Calculated properties

1. C3Hf2Nb in P-3m1, (0001) slab, top layer half a layer of Nb, then C: DFT (r2SCAN) surface energy 4.00 J/m²
2. Bi2La5O12 in C2/m, (110) slab, top layer half a layer of LaO2, then 2 O: DFT (r2SCAN) surface energy 0.62 J/m²
3. fcc strontium, (111) slab, top layer Sr, then Sr: DFT (r2SCAN) surface energy 0.31 J/m²
4. bismuth oxyselenide in I4/mmm, (103) slab, top layer O, then Bi: DFT (r2SCAN) surface energy 0.48 J/m²
5. Sn(SCN)F in Pnma, (011) surface, ending in Sn over NF: r²SCAN+rVV10 surface energy 0.21 J/m²
6. lithium metagermanate in Cmc21, (010) slab, top layer O, then 2 Li: DFT (r2SCAN) surface energy 1.05 J/m²
7. 6-manganese tetraphosphide, (010) slab, top layer MnP4, then MnP2: DFT (r2SCAN) surface energy 1.68 J/m²
8. TaCoGe in Pnma, (100) surface, ending in Ta over Co: DFT (r2SCAN) surface energy 2.66 J/m²
9. PSnSr in P4/nmm, (100) slab, top layer half a layer of PSnSr, then PSnSr: r²SCAN+rVV10 surface energy 0.79 J/m²
10. N12OP6Zn4 in I-43m, (110) slab, top layer half a layer of P, then 2 N, Zn and P2N3: DFT (r2SCAN) surface energy 2.53 J/m²
11. Ba2SnTe5 in Pnma, (011) slab, top layer 0.5 Te (out of 2 Te), then Ba, 1.5 Te (out of 2 Te) and Te: r²SCAN+rVV10 surface energy 0.45 J/m²
12. ZnNi2O3(O2) in C2/m, (001) surface, ending in NiO over O: DFT (r2SCAN) surface energy 0.78 J/m²